Calculated properties

## Sr₂Cu₃ (Cmcm)
DFT (r2SCAN) results
Im ε_inter at ħω = 3 eV: 6.4
Im ε_inter at ħω = 5 eV: 2.4

## Mg₃Zr₂TiN₆ (C2/m)
r²SCAN shifted to the HSE06 gap results
refractive index n (λ → ∞): 2.78
optical dielectric constant: 7.73
refractive index at 589 nm: 3.06
birefringence Δn at long wavelengths: 0.279
birefringence at 589 nm: 0.379
photon energy at which the direct absorption coefficient reaches 1 μm⁻¹: 2.85 eV

## Cs₂BeGeO₄ (Fddd)
DFT (r2SCAN) results
a-axis hole mass mh,a: 2.4 mₑ
b-axis hole mass mh,b: 12 mₑ

## CsRbHBr3 (Cmcm)
r²SCAN+rVV10 results
ΔE_hull: 60 meV atom⁻¹
cohesive energy of the solid: 2.80 eV per atom
volumetric mass density: 3.29 g/cm3